Calculated properties

transition state of silicon in-diffusion at the aluminum-terminated Al3Ti(110) surface, silicon coverage 1.4 nm⁻², connecting the most favorable sites on the surface and at most 2.15 Å beneath it; rev-vdW-DF2 (remark: the saddle leads to a state with a displaced host atom); height of Si above the clean surface's top atoms: -0.91 Å; distance from Si to the nearest Al: 2.34 Å; distance from Si to the nearest Ti: 2.72 Å; Bader charge of Si: -2.42 e